Calculated properties

Cu(111) (clean) vs. a-HfO₂ (6.7 OH nm⁻²), initial uptake of HfCl4 after the inhibitor 3-hexyne (100 Pa; a full layer wherever it stays), precursor gas at 10 Pa | transition-state theory on optB88-vdW//r²SCAN+rVV10 (no better than guessing on published processes) (remark: r2SCAN+rVV10 missed its lab check on sticking probabilities; first steps on ideal surfaces, not a film's selectivity; one patch of a glass that a learned potential made; the limits are for a further step that takes 1 s or no time; this approach missed its lab check on selectivity; uptake on Cu(111) is rough; uptake on HfO2 may be too high) | lower limit of the common logarithm of the Cu(111)-to-HfO₂ uptake-rate ratio at 150 °C -8.1 | lower limit of the common logarithm of the Cu(111)-to-HfO₂ uptake-rate ratio at 250 °C -9.6 | lower limit of the common logarithm of the Cu(111)-to-HfO₂ uptake-rate ratio at 350 °C -10.6 | upper bound of log_10(r_Cu(111)/r_HfO₂), r = uptake rate, at 150 °C 0.0 | upper bound of log_10(r_Cu(111)/r_HfO₂), r = uptake rate, at 250 °C 0.0 | upper bound of log_10(r_Cu(111)/r_HfO₂), r = uptake rate, at 350 °C 0.0